Computed values

At the optB88-vdW//r²SCAN+rVV10 level, the reaction O-H* + Ru(tmm)(CO)3 → O-Ru(CO)3(tmm·H)* (Ru(tmm)(CO)3 = tricarbonyl(trimethylenemethane)ruthenium) at a full inhibitor layer of acetic acid (bound by AcOH + OH* → C2H3O2* + H2O; 3.4 per nm²), less one molecule per cell, on amorphous SiO₂ surface bearing 4.1 OH groups per nm² (1.45 nm² supercell) (remark: not checked against measurements; one patch of a glass that a learned potential made; the slab has a lower form) shows a transition-state energy relative to the separated reactants of 0.47 eV, a reaction barrier from the adsorbed state of 1.26 eV, an inhibitor-induced shift in transition-state energy (inhibited minus uninhibited surface, each at its best site) of 0.57 eV and a ΔE_rxn (separated reactants → adsorbed products) of -0.68 eV.
At the rev-vdW-DF2//r²SCAN+rVV10 level, the reaction [C2H5O]* + Hf(MeCp)2Me(OMe) → Me* + [C2H5O]Hf(MeCp)2(OMe) (Hf(MeCp)2Me(OMe) = methoxo(methyl)bis(methylcyclopentadienyl)hafnium) at a full inhibitor layer of ethanol (bound by EtOH → C2H5O* + ½ H2; 5.7 per nm²), less one molecule per cell, on bare Ru(0001) (1.57 nm² cell) (remark: not checked against measurements; an unconfirmed saddle) shows a transition-state energy relative to the separated reactants of 1.06 eV and a reaction barrier from the adsorbed state of 1.62 eV.
According to rev-vdW-DF2//r²SCAN+rVV10, the reaction Mo(CO)6 → Mo(CO)5* + CO* at a full inhibitor layer of trimethylamine (bound by NMe3 → C3H8N* + ½ H2; 3.4 per nm²) on bare W(110) slab (1.48 nm² supercell) (remark: not checked against measurements; other bonds change too; the inhibitors move aside, over an unknown barrier; the top may be a constrained point on the way into the layer) has a transition-state energy relative to the separated reactants of 0.55 eV and an inhibitor-induced shift in transition-state energy (inhibited minus uninhibited surface, each at its best site) of 5.39 eV.
According to rev-vdW-DF2//r²SCAN+rVV10, the reaction N-H* + Ru(EtCp)(dmpd) → N-Ru(EtCp)* + Hdmpd (Ru(EtCp)(dmpd) = (2,4-dimethylpentadienyl)(ethylcyclopentadienyl)ruthenium) at a full inhibitor layer of acetic acid (bound by AcOH + NH2* → C2H3O2* + NH3; 4.3 per nm²) on amorphous Si₃N₄ with 4.3×10¹⁴ cm⁻² NH₂ and 4.3×10¹⁴ cm⁻² NH (1.16 nm² supercell) (remark: not checked against measurements; from a constrained structure, not a true saddle; its edge-sharing tetrahedra may be unusually reactive; one patch of a glass that a learned potential made; the slab has a lower form) has a transition-state energy relative to the separated reactants of 2.22 eV, a reaction barrier from the adsorbed state of 3.07 eV and an inhibitor-induced shift in transition-state energy (inhibited minus uninhibited surface, each at its best site) of 1.81 eV.